Compound & Symmetry & System & Method & Remark & Result \\
\hline
NV2 & P-31m & Si_i diffusion & PBEsol on r2SCAN geometries & not checked against measurements & migration barrier (within the (001) plane) 1.96 eV; migration barrier (in all three dimensions) 2.82 eV; solution energy at the highest saddle (against bulk Si) 5.99 eV \\
solid Hf(C14H25N2)2(NMe2)2 (C14H25N2 has SMILES CC(=NC1CCCCC1)[N-]C1CCCCC1) & - & molecular crystal, P21/c symmetry, primitive-cell Z = 4, hypothetical structure with the Zr analogue as template & rev-vdW-DF2 & - & density 1.419 g/cm³; lattice constant along the unique axis 31.806 Å \\
alpha-GaN & - & Fe–Mg complex (FeGa–MgGa), charge -1, Cs symmetry, local vibrational mode: the 2nd highest of 3, in a phonon gap & r2SCAN meta-GGA & its lab check passed, but had no case like this & harmonic wavenumber 370 cm-1; harmonic wavenumber (²⁶Mg in place of ²⁴Mg at the defect's Mg) 364 cm-1 \\
alpha-quartz O2Si & P3221 & Zr–H complex (Zr_Si–H_i), net spin moment: 0 μB for charge +1, 1 μB for charge 0 & HSE06 hybrid DFT & one charge is never the lowest (negative U); such values missed their lab check & emission width at 0 K (electron capture at charge +1) 0.58 eV; emission width at 0 K (hole capture at charge 0) 0.60 eV \\
Cp2WH2 + BCl3 → Cp2W(H)Cl + BHCl2 exchange in the gas phase & - & - & ωB97M-V//ωB97X-D3(BJ) & not checked against measurements & activation enthalpy at 298 K (from separated reactants, singlet path) 46.4 kJ/mol \\
IrO2 & P42/mnm & Li diffusion by exchange with a vacancy, on the Ir sublattice, in a pair with one Ir vacancy & PBEsol on r2SCAN geometries & not checked against measurements; a structure wasn't relaxed in its final electronic state & solute-vacancy binding energy (positive if they attract) 0.02 eV \\
fluorite CaF2 & - & Bi at the Ca position (BiCa) & r2SCAN meta-GGA & - & Bader charge of the Bi atom (defect charge +3) 2.99 e; Bader charge of the Bi atom (defect charge +2) 2.59 e; Bader charge of the Bi atom (defect charge +1) 2.28 e; Bader charge of the Bi atom (defect charge -1) 0.90 e; Bader charge of the Bi atom (defect charge -2) 0.20 e; Bader charge of the Bi atom (defect charge -3) -0.52 e \\
gas-phase ligand exchange Ru(acac)2(CO)2 + Al(CH3)3 → Ru(acac)(CH3)(CO)2 + Al(acac)(CH3)2 & - & acac: acetylacetonate & r2SCAN-D4//ωB97X-D3(BJ) (ωB97X-V for some structures) & not checked against measurements & activation enthalpy at 298 K (from separated reactants, singlet path) 22.6 kJ/mol \\
amorphous indium gallium oxide with an atomic In:Ga ratio of 2:1 & - & O atom (neighbours In at 2.06 Å (which has 6 O), In at 2.18 Å (6 O), In at 2.24 Å (6 O), In at 2.48 Å (5 O); 2.58 Å from the defect) at an O vacancy holding one H (charge +1; as H on metal; the missing O was bonded to 2 In and 1 Ga; nearest metals Ga at 1.9 Å, In at 2.1 Å, In at 2.7 Å, In at 3.3 Å and In at 3.5 Å) & r2SCAN meta-GGA & not checked against measurements; a learned potential made the glass; without the cell's charged background, about 0.2 eV higher per unit of positive charge; with the core hole its sign may differ & initial-state O 1s binding-energy shift (relative to its element's mean in the defect-free film) 0.34 eV; initial-state O 1s binding-energy shift (relative to the same atom without the defect) 0.72 eV \\
CNb & Fm-3m & Na diffusion by exchange with a vacancy, on the Nb sublattice, in a pair with one Nb vacancy & r2SCAN meta-GGA & not checked against measurements; an upper bound; activation energies built on it missed their lab check & migration barrier (in all three dimensions) 4.59 eV; top of the highest hop in which the guest moves (above the lowest guest-vacancy pair) 2.71 eV \\
interstitial O near the interface of amorphous HfO2 on amorphous SiO2 & - & 5.0 Å into the amorphous SiO2 from interface 1, bonded to 1 O + 1 Si at charge 0, bonded to 2 Si at charge -2 & HSE06 hybrid DFT & one site in one model; this method missed its lab check & effective correlation energy U (charge -1) -0.03 eV \\
gaseous WCl5(NEt2) & - & name: pentachloro(diethylamido)tungsten & ωB97M-V//ωB97X-D3(BJ) & - & W 5d share of the extra electron's orbital in the relaxed anion 68 %; Cl 3p share of the extra electron's orbital in the relaxed anion 26 %; root-mean-square radius of the extra electron's orbital in the relaxed anion 1.7 Å \\
interstitial C near the interface of nitrided SiO2 on the polar faces of 4H-SiC & - & 5.4 Å into the 4H-SiC from interface 2, the C face, (000-1), of 4H-SiC against nitrided SiO2, bonded to 1 C + 2 Si at charge +2, bonded to 4 Si at charge -2 & TASK & one site in one model; the defect moves or rebonds away from this site; its depth differs with its charge; the same calculation in HSE06 missed its lab check & effective correlation energy U (charge -1) 0.17 eV \\
wurtzite Al0.67Sc0.33N with 4.17% Mg and 4.17% Hf on the cation sublattice & - & unstressed, one Al28Sc16Hf2Mg2N48 SQS, uniform polarity inversion across the flat-layer hexagonal state & DFT-LDA & the same calculation in r2SCAN+rVV10 missed its lab check; probably an upper bound; real films switch at far lower fields & intrinsic coercive field from the path's steepest slope (forward) 5.0 MV/cm; intrinsic coercive field from the path's steepest slope (backward) 3.6 MV/cm \\
zinc blende GaP & F-43m & interstitial Ar (Ar_i) & DD-RSH-CAM & - & distance from the Ar atom to its nearest neighbour, Ga (charge +2) 2.43 Å; distance from the Ar atom to its nearest neighbour, Ga (charge 0) 2.52 Å \\
amorphous Ga-Zn oxide (Ga:Zn = 1:1) & - & O atom (bonded to 1 Ga and 2 Zn; 3.25 Å from the defect) at interstitial H (charge -1; as a hydroxyl; nearest metals Zn at 2.2 Å, Zn at 2.3 Å, Zn at 2.4 Å, Zn at 2.5 Å and Zn at 2.8 Å) & LAK on r2SCAN geometries & such values missed their lab check; a learned potential made the glass; metals trap two of the electrons; includes a lasting rearrangement of the glass & quadrupole coupling C_Q of ¹⁷O 3.68 MHz \\
reaction Co(SiCl3)(CO)(g) + e⁻ → Co(CO)⁺(g) + SiCl3⁻(g) + e⁻ & - & - & CCSD(T)//ωB97X-D3(BJ) & not checked against measurements & thermochemical threshold energy at 0 K 7.02 eV \\
Si & Fd-3m & indium impurity on silicon site at an intrinsic (vacancy-type) Frank partial dislocation, Burgers vector 1/3⟨111⟩, line along ⟨110⟩, fault plane (111), core structure: 5/7 ring, with every atom fourfold, one defect per 15.4 Å of line & r2SCAN meta-GGA & this method missed its lab check & binding energy to the dislocation (positive if they attract, Fermi level at mid-gap, charge +1 at the core and -1 in the bulk) 1.07 eV; binding energy to the dislocation (positive if they attract, charge 0) 1.37 eV; binding energy to the dislocation (positive if they attract, charge -1) 1.01 eV \\
freestanding HfO2 membrane with (-101) faces and 8 cation layers, derived from the monoclinic P21/c polymorph & - & 4 H2O adsorbed on each surface per 35 Å² cell & one-shot HSE06 on r2SCAN+rVV10 orbitals and geometries & the same calculation in r2SCAN+rVV10 missed its lab check & surface energy (mean of both faces, relative to the crystal and free H2O at 0 K) -0.46 J/m2 \\
baddeleyite (O2Zr) & - & Pd at the Zr position (PdZr), charge -1, spin 1/2, about C1 symmetry, nucleus: Pd with 6 O at 1.97 to 2.25 Å, part of the defect and with the most spin & r2SCAN on HSE06 geometries & transition-metal guests' couplings missed their lab check; the orbital term is left out, and may be large & axial ¹⁰⁵Pd hyperfine coupling b (A∥ = a + 2b) -33.9 MHz \\
bixbyite In2O3 & Ia-3 & Si on In's site next to Zn on In's site, charge +1, spin 1/2, on the In site with 6 O at a mean 2.19 Å and the In site with 6 O at a mean 2.19 Å, about C1 symmetry, nucleus: In with 5 O at 2.09 to 2.19 Å, 4.31 Å from the atom with the most spin & PBEsol on HSE06 geometries & a lower, rearranged state exists & quadrupole coupling eQVzz/h of ¹¹⁵In 268 MHz; net spin on the atom (in its Voronoi cell) 0.000 electrons \\
near-interface Ge vacancy in SiO2/Si0.75Ge0.25(001) (Si0.75Ge0.25 pseudomorphic to Si) & - & 2.1 Å from interface 1 on the Si0.75Ge0.25 side, at a site with 1 Ge and 3 Si nearest neighbours & HSE06 hybrid DFT & one site in one model; one charge is only metastable; the defect moves or rebonds away from this site; includes a wider rearrangement of the stack; its rebonding leaves an atom further out short of a bond; this method missed its lab check; includes rebonding & relaxation energy after the vertical transition (charge -2 to -1) 0.68 eV; mass-weighted displacement ΔQ between the charge states (-1/-2) 11.6 amu^½ Å \\
Sr/Mo co-substituted HfO2 (monoclinic, P21/c) with cation fractions of 6.25% and 6.25%, respectively & - & zero stress, one Hf28Sr2Mo2O64 special quasirandom structure (SQS) & r2SCAN meta-GGA & not checked against measurements & energy relative to the polar Pca21 phase -37.0 meV per formula unit \\
gaseous Co(tBu-dad)2 & - & name: bis(1,4-di-tert-butyl-1,4-diazabutadiene)cobalt & ωB97M-V//ωB97X-D3(BJ) & not checked against measurements; spin-contaminated & vertical ionization energy 5.74 eV; adiabatic ionization energy 5.41 eV; vertical electron affinity 0.28 eV; adiabatic electron affinity 0.68 eV; anion vertical detachment energy 0.84 eV \\